DFT results

1. gallium replacing one host atom in the outermost plane of the molybdenum (100) surface: rev-vdW-DF2 (remark: this method missed its lab check on pure metals; reference state: run without spin, though it may be magnetic) segregation energy relative to the equivalent site 4.6 Å below the surface (negative if this site is favored) -2.00 eV
2. Ga1 N1 (P6₃mc, #186), Li_i at the (10-10) IDB*, charge state +1: PBEsol on r²SCAN geometries (remark: not checked against measurements) E_seg at the most favorable fault site, negative for attraction to the fault -0.362 eV
3. Al (Fm-3m, #225), iridium on an aluminum site at a coherent twin boundary (CTB) on (111): PBEsol on rescaled r²SCAN geometries (VASP) (remark: not checked against measurements) segregation energy at the site closest to the fault plane (negative = bound) 0.006 eV, minimum segregation energy among sites near the fault, negative if attractive -0.028 eV
4. Re (P6₃/mmc, #194), Ag solute atom at an Re lattice site near the I2 SF on (0001): PBEsol on r²SCAN geometries (remark: not checked against measurements) segregation energy at the site closest to the fault plane (negative = bound) 0.117 eV, minimum segregation energy among sites near the fault, negative if attractive 0.029 eV
5. SiC (P63mc), Ge on C's site at the triple Shockley stacking fault (5,3) on (0001), 4H polytype, Zhdanov numbers counted towards the Si face, charge 0: PBEsol on rescaled r²SCAN geometries (VASP) (remark: not checked against measurements) stacking-fault segregation energy (site closest to the fault plane, bulk k-site reference, negative if favorable) 0.007 eV, segregation energy E_seg from the bulk cubic (k) site to the most favourable site near the fault (negative for binding) -0.002 eV
6. Al3Sc (Pm-3m), Ti on Sc's site at the coherent twin boundary on (111): PBEsol on r²SCAN geometries (remark: not checked against measurements; the reference site may not be converged) segregation energy at the site closest to the fault plane (negative = bound) 0.037 eV, minimum segregation energy among sites near the fault, negative if attractive 0.028 eV
7. C replacing one Si atom at a depth of 0.6 Å in Ni-terminated δ-Ni₂Si(100), lattice constants ordered b < a < c: BEEF-vdW on rescaled rev-vdW-DF2 geometries (remark: the same calculation in rev-vdW-DF2 missed its lab check on pure metals) segregation energy relative to the equivalent site 3.5 Å below the surface (negative if this site is favored) -0.60 eV
8. substitutional Al at the Zr site 1.1 Å below the Si-terminated ZrSi₂(021) surface, axes c < a < b: RPBE on rescaled rev-vdW-DF2 geometries (remark: the same calculation in rev-vdW-DF2 missed its lab check on pure metals; reference state: metastable, as a structure with a displaced host atom lies lower) segregation energy relative to the equivalent site 4.6 Å below the surface (negative if this site is favored) -1.07 eV